When LiMn2Hg [Fm-3m] is calculated with DFT-r2SCAN, the density ρ is 7.92 g/cm³, the energy above the convex hull of competing phases is 150 meV atom⁻¹, the crystal binding energy relative to isolated atoms is 2.16 eV per atom and the electronic density of states at the Fermi level N(E$_{F}$) is 0.57 per eV per atom.

When PO$_{2}$F (phosphenic fluoride) [P2$_{1}$] is calculated with r2SCAN+rVV10, the incompressibility is 25 GPa.

We ran r2SCAN+rVV10 on Pd$_{2}$S [P4$_{1}$2$_{1}$2] and found that its formation energy is -0.22 eV per atom.

We ran DFT-PBEsol on AlTiMo3N6 [P6322] and found that its V/N is 9.8 Å³/atom.

We ran G0W0@r2SCAN on Rb$_{2}$B$_{4}$O$_{7}$ (rubidium tetraborate) [P$\bar{1}$] and found that its theoretical E$_{g}$,dir − E$_{g}$ (G0W0, no excitonic effects) is 0.05 eV.

When BaGdO [P4/mmm] is calculated with DFT-r2SCAN, the largest atom-resolved magnetic moment is 6.93 Bohr magnetons, the saturation magnetisation μ_0M_s is 0.00 T, the abs(P(E$_{F}$)) is 21 % and the energy gain of the FM state over the most stable alternative spin configuration is -21 meV per magnetic atom.

We ran r2SCAN+rVV10 on CuGe$_{2}$Sb$_{2}$ [P3m1] and found that its formation energy is 0.04 eV per atom.

When AgZn$_{2}$F$_{6}$ [P4$_{2}$/mnm] is calculated with DFT-r2SCAN, the V/N is 12.5 Å³/atom.

When LuNiO$_{2}$ [P2$_{1}$/m] is calculated with r2SCANh, the formation energy is -2.60 eV per atom.

When Y$_{2}$Rh$_{3}$AuHg$_{2}$ [Pmmm] is calculated with r2SCAN+rVV10, the theoretical band gap is 0.00 eV.

We ran DFT-r2SCAN on hexagonal palladium monotelluride and found that its α²F-weighted log-average phonon energy from r2SCAN is 9.4 meV, its clean-limit London penetration depth (r2SCAN) is 46 nm, its clean-limit coherence length (r2SCAN) is 112 nm, its spread of SC gap Δ(k) over the FS, r2SCAN is 37 % and its twice the first moment of the Eliashberg function α²F(ω) in r2SCAN is 97 meV².

When Sr$_{3}$NiO$_{3}$(O$_{2}$) [Pmm2] is calculated with r2SCAN+U, the formation energy is -2.28 eV per atom.